DFT results

## hydroxyl-covered monoclinic ZrO2(-111) with a bridging OH density of 4.5 × 10¹⁴ cm⁻², surface Zr atom (bonded to 6 O, and to Cl of the adsorbate; 1.6 Å below the adsorbate-free surface's top heavy atom; one of 2 alike) beside intact adsorbed BCl3, coverage 0.75 per nm²
HSE06 ΔSCF on r²SCAN+rVV10 geometries results
remark: its lab check passed, but had no case like this; its calibration, in a metal, may not carry over; a bond of the surface opens; less sure for a transition metal in a compound
binding energy E_b of the zirconium 3d5/2 level with respect to the vacuum level of the surface without adsorbates (calibrated to one measured line): 186.33 eV